First-principles data

* h-BaTiO<sub>3</sub>, oxygen-site vacancy: the study of a defect (r2SCAN, against HSE06's band edges) ΔH<sub>f</sub> of the defect at E<sub>F</sub> = E<sub>VBM</sub> + E<sub>g</sub>/2 in its most favorable growth limit -3.62 eV